Calculated properties

[ωB97M-V/C-PCM//B3LYP-D4] the aqueous cleavage of the Si-N bond of Si(OH)3-NH2 (a cluster model of silicon nitride) by NH2O⁻, 3 further explicit waters, etchant at 1 mol/L, an alternative to the lowest path found, associative path (remark: this method missed its lab check; ωB97M-V's Si-N barriers are far below those from measured etch rates): Gibbs energy of activation at 25 °C taken as the largest increase from the reactants or any preceding minimum = 69.2 kJ mol⁻¹
[DLPNO-CCSD(T)/CBS//B3LYP-D4 plus ωB97M-V/SMD solvation] the aqueous cleavage of the Si-H bond of Si(SiH3)3-H (a cluster model of silicon) by two HF, 3 further explicit waters, etchant at 1 mol/L, its parts already together, direct path with no adduct (remark: this method missed its lab check): Gibbs energy of activation at 25 °C taken as the largest increase from the reactants or any preceding minimum = 118.0 kJ mol⁻¹, log10 k (Eyring, per bond, k in s⁻¹, 25 °C, 1 M preassociated etchant) = -7.9
[PBE0-D3(BJ)/SMD//B3LYP-D4] Si-N bond breaking by H2O, with assistance from H3PO4, in the water-solvated Si(OH)3-N(CH3)2 cluster model of SiCN, 3 further explicit waters, etchant at 1 mol/L, associative path (remark: this method missed its lab check; ωB97M-V's Si-N barriers are far below those from measured etch rates): effective activation Gibbs energy at 25 °C (maximum rise above the lowest preceding minimum, reactants and off-path minima included) = 28.5 kJ mol⁻¹, common logarithm of the transition-state theory (TST) rate per bond per second in 1 molar etchant at 25 °C = 7.8
[ωB97M-V/SMD//B3LYP-D4] aqueous cleavage of the Si-O bond of SiF2-O in the ring SiF2O(SiH2O)4 (a cluster model of SiO2) by F⁻, 3 further explicit waters, etchant at 1 mol/L, associative path (remark: this method missed its lab check): Gibbs energy of activation at 25 °C taken as the largest increase from the reactants or any preceding minimum = 47.8 kJ mol⁻¹, common logarithm of the transition-state theory (TST) rate per bond per second in 1 molar etchant at 25 °C = 4.4, log10 k_Eyring (second order, per bond, k in L mol⁻¹ s⁻¹, dilute limit, 25 °C) = 7.2